Compound; Space group; Case; Theory; Remark; Result
S3SeTaW; P3m1; -; HSE06+D3(BJ); -; density of states within about 0.2 eV of the Fermi energy 0.335 states/eV per atom
Mn2Ge; P63/mmc; -; HSE06; -; "density of states within about 0.2 eV of the Fermi energy 0.613 states/eV per atom; spin polarization near E_F -52.82 %; largest local spin magnetic moment μ_spin 4.261 μB"
MoPt2-type Pt2V; -; -; r²SCAN; -; "density of states within about 0.2 eV of the Fermi energy 0.648 states/eV per atom; mean carrier speed at the Fermi energy 4.922 10⁵ m/s"
NiRu2W; P4/mmm; uniaxial ε_[001] = +2%, ε_⊥ = 0; r2SCAN+rVV10; -; "density of states within about 0.2 eV of the Fermi energy 0.541 states/eV per atom; mean carrier speed at the Fermi energy 4.881 10⁵ m/s; E_strained − E_unstrained 7.227 meV per atom; uniaxial normal stress (compression negative) 8.580 GPa"
Ti5Fe; P4/mmm; -; r²SCAN; -; density of states within about 0.2 eV of the Fermi energy 1.115 states/eV per atom
AlCuNiPd; I-4m2; -; PBEsol; -; "density of states within about 0.2 eV of the Fermi energy 0.281 states/eV per atom; mean carrier speed at the Fermi energy 8.106 10⁵ m/s; Voigt–Reuss–Hill shear modulus 69.44 GPa; VRH Young's modulus 185.0 GPa; elastic tensor component C11 251.3 GPa; elastic tensor component C12 136.8 GPa"
A15 Mo3Sn; Pm-3n; -1% biaxial strain in the (001) plane; LDA (VWN); -; density of states within about 0.2 eV of the Fermi energy 0.604 states/eV per atom
Y2TiInN; P4/mmm; -; r2SCAN+SOC; -; "density of states within about 0.2 eV of the Fermi energy 0.362 states/eV per atom; largest local spin magnetic moment μ_spin 1.160 μB; maximum absolute local orbital moment 0.022 μB"
Ir5Pt; Cmmm; (001) biaxial strain, ε = +2%; vdW-DF2; -; "density of states within about 0.2 eV of the Fermi energy 1.343 states/eV per atom; E_strained − E_unstrained 15.41 meV per atom; mean in-plane stress (negative in compression) 7.366 GPa"
CaLuMgO6W; Cm; fixed CaMgScWO6 cell; r²SCAN; -; density of states within about 0.2 eV of the Fermi energy 0.465 states/eV per atom
rutile-type IrO2; -; +1.5% [001] uniaxial strain; LAK; -; "density of states within about 0.2 eV of the Fermi energy 0.517 states/eV per atom; E_strained − E_unstrained 3.677 meV per atom; uniaxial normal stress (compression negative) 7.504 GPa"
PdPt2As2; R-3m; on the lattice of PdPt2Sb2; HSE06; -; density of states within about 0.2 eV of the Fermi energy 0.369 states/eV per atom
orthorhombic Cu3Ge; -; -1% [001] uniaxial strain; PBEsol; -; "density of states within about 0.2 eV of the Fermi energy 0.270 states/eV per atom; E_strained − E_unstrained 0.357 meV per atom; uniaxial normal stress (compression negative) -1.122 GPa"
Cu3Rh2; I4/mmm; -; SOGGA; -; "density of states within about 0.2 eV of the Fermi energy 1.246 states/eV per atom; spin polarization near E_F -12.99 %; largest local spin magnetic moment μ_spin 0.328 μB"
TaW3Ag2; Cmmm; -; HISS; -; density of states within about 0.2 eV of the Fermi energy 0.484 states/eV per atom
AlO6Sr2Zr; Fm-3m; -; TM; -; density of states within about 0.2 eV of the Fermi energy 0.459 states/eV per atom
OY; P63/mmc; -; PBEsol; -; "density of states within about 0.2 eV of the Fermi energy 0.305 states/eV per atom; direction-averaged Drude plasma frequency 4.649 eV; ħω_p,ab 3.228 eV; unscreened plasma frequency along c 6.633 eV; direction-averaged ρλ 14.19 10⁻¹⁶ Ω m²; ρλ figure of merit for basal-plane transport 30.31 10⁻¹⁶ Ω m²"
F6SnTa; Fm-3m; -; r²SCAN; -; density of states within about 0.2 eV of the Fermi energy 1.560 states/eV per atom
Cd2MgSe2Te; Immm; -; r2SCAN+rVV10; -; density of states within about 0.2 eV of the Fermi energy 0.064 states/eV per atom
PtTa5; C2/m; -; r²SCAN; -; density of states within about 0.2 eV of the Fermi energy 0.601 states/eV per atom
GaPdRuZr; I-4m2; -; PBEsol+SOC; -; "density of states within about 0.2 eV of the Fermi energy 0.309 states/eV per atom; mean carrier speed at the Fermi energy 6.119 10⁵ m/s"
Pd3Sc2Zr; P4/mmm; -; HSE06; -; density of states within about 0.2 eV of the Fermi energy 0.669 states/eV per atom
AlCo4Nb; F-43m; -; rMS-RPBEl; -; density of states within about 0.2 eV of the Fermi energy 1.159 states/eV per atom
Si2V2W; P4/mbm; -; PBEsol; doubtful: the average over energy may be far from the value at the Fermi level itself, and can even change the other way; density of states within about 0.2 eV of the Fermi energy 0.826 states/eV per atom